Calculated properties

RPBE//rev-vdW-DF2 predicts that the reaction AlCl3* → AlCl2* + Cl* on Cu(111) has an activation barrier from the adsorbed reactant of 0.20 eV and an energy of the transition state relative to the gas-phase reactant of -0.06 eV.

r²SCAN with semicore states gives an O atom (bonded to 2 In and 2 Ga at 1.92 to 2.38 Å) in amorphous InGaZnO4 quenched at 270 K/ps (non-defective cell, melt-quench realization 5) (remark: such values missed their lab check; a learned potential made the glass) a quadrupole coupling C_Q of ¹⁷O of -2.37 MHz.

r²SCAN ΔSCF on r²SCAN+rVV10 geometries gives an F atom (in C4F6; bonded to C; F-C 1.29 Å; one of 2 alike) of reacted octafluorocyclobutane (split into C4F6 (on Ta) and 2 × F (on Ta)) on clean, distorted cubic TaN(100) surface (adsorbate coverage of 0.65 per nm²) (remark: not checked against measurements; the thin slab distorts; the surface is metastable, as it has a lower form; the slab is probably too thin, so it may be 0.4 eV off; other products may be lower) a core-level F 1s binding-energy shift (relative to F bonded to C in gaseous C4F8, after adding the adsorbate-free surface's work function) of -2.20 eV, an initial-state part of the F 1s shift (relative to F bonded to C in gaseous C4F8, after adding the adsorbate-free surface's work function) of 0.18 eV and a final-state (screening) part of the F 1s shift (relative to F bonded to C in gaseous C4F8, after adding the adsorbate-free surface's work function) of -2.38 eV.

r²SCAN+rVV10 predicts that an F atom (bonded to B, and to Ir of the surface) of intact adsorbed BF3 on Ir(111) surface with a 1/4 ML (2×2) oxygen overlayer in fcc hollow sites (adsorbate coverage of 0.98 per nm²) (remark: a bond of the surface opens) has a bond length F-B of 1.52 Å, a bond length F-Ir (to the surface) of 2.13 Å and a height above the adsorbate-free surface's top heavy atom of 0.9 Å.

PBE0-D3(BJ) predicts that the gas-phase reaction Zn(NHtBu)2 → Zn(NH2)(NHtBu) + Me2C=CH2 (remark: not checked against measurements) has a reaction enthalpy at 298 K of 67.9 kJ/mol and a reaction entropy at 298 K and 1 bar of 196 J/(mol K).

HSE06-D3//r²SCAN+rVV10 predicts that the SiF2/α-Al2O3(0001) adsorption system, bare surface (coverage 0.73 per nm², reacted: split into Si (on O) and 2 × F (on Al), 2 Si-F bonds opened) (remark: not checked against measurements; other products may be lower) has a reactive adsorption energy from the gas (negative if exothermic) of -3.76 eV.

DFT (r2SCAN) gives an O vacancy near the interface in HfO2/SiO2/Si(001) (2.6 Å into the amorphous SiO2 from interface 1, the upper (001) face of Si against SiO2, total charge 0, reaction: among the atoms of Si-Si + HF, a step that breaks F-H and forms Hf-O, O-Hf, Si-H and Si-F) (remark: one path at one site in one model; a more direct path may be much lower; not checked against measurements) a reverse barrier of 4.45 eV.

B2GP-PLYP-D3(BJ)//ωB97X-D3(BJ) gives the electron-induced heterolytic cleavage NbS2 → NbS⁺ + S⁻ in the gas phase (remark: not checked against measurements; spin-contaminated) a thermochemical threshold energy at 0 K of 10.43 eV.

harmonic transition-state theory on rev-vdW-DF2 predicts that the splitting of surface-bound SiH into adsorbed hydrogen and silicon atoms on Rh(211) (remark: this method missed its lab check on barriers) has a log10 of the forward rate constant in s⁻¹ (200 °C) of 13.0, a log10 of the forward rate constant in s⁻¹ (300 °C) of 13.1, a log10 of the forward rate constant in s⁻¹ (400 °C) of 13.1 and a log10 of the backward rate constant in s⁻¹ (300 °C, per site at unit coverages) of 9.6.

r²SCAN+rVV10 predicts that a free-standing (001) film of 6 cation layers cut from polar orthorhombic (Pca21) HfO2 (polar axis c, with 1 × (O replaced by 2 Cl) on each face per 26 Å² cell, faces named by its polarization as cut) (remark: not checked against measurements; the film left that phase as it relaxed, and what it became depends on the search) has an excess stress per face along the cell's 5.01 Å edge (positive if tensile) of -8.42 N/m, an excess stress per face perpendicular to the cell's 5.01 Å edge (positive if tensile) of -6.26 N/m and a magnitude of the shear excess stress per face along the cell's 5.01 Å edge of 0.41 N/m.

rev-vdW-DF2 gives the reaction Pt(CH3)2(cod)* → Pt(CH2)(CH3)(cod)* + H* on Si-terminated PtSi(011) (axes b < a < c) (cod: 1,5-cyclooctadiene) (remark: it probably has a faster way to split) a C-H distance in the transition state (breaking bond) of 2.02 Å, a magnitude of the transition state's imaginary frequency (rigid slab) of 472 cm-1, a net Bader charge on the adsorbate in the transition state of -1.50 e and a zero-point correction to the forward barrier of -0.17 eV.

r²SCAN+rVV10 predicts that cubic zinc-blende AlN with 25% of the cations substituted by Mg and 25% by Hf (zero pressure, one Al24Mg12Hf12N48 SQS) has an effective coordination number of N of 3.8 and a mean bond length of N of 1.972 Å.